Computed values

According to DFT (PBEsol), As_{O} in wurtzite BeO (charge-neutral, 1 unpaired spin) (remark: its small supercell probably lowers the symmetry; from a small supercell, whose images affect the defect strongly; rough, as an atom is too loosely held to be harmonic) has an As–Be stretching force constant for the nearest Be atom of 13.9 eV/Å², a radial As–Be force constant kr (2nd closest neighbouring Be atom) of 12.5 eV/Å², an As–Be stretching force constant for the 3rd nearest Be atom of 8.4 eV/Å² and a k_stretch(As–Be) for the 4th nearest Be of 9.4 eV/Å².